Calculated properties

Q: What does PBE0-D3(BJ)/SMD//B3LYP-D4 give for the aqueous cleavage of the Si-Cl bond of Si(OSiH3)2(OH)-Cl (a cluster model of SiO2 with leftover Cl) by water (microsolvated by 3 additional waters, in pure water, associative channel) (remark: this method missed its lab check; the change with temperature is unreliable)?
A: The decadic logarithm of the Eyring–Polanyi rate per bond in s⁻¹ at 80 °C in neat water is 4.5 and the decadic logarithm of the Eyring–Polanyi rate per bond in s⁻¹ at 160 °C in neat water is 4.6.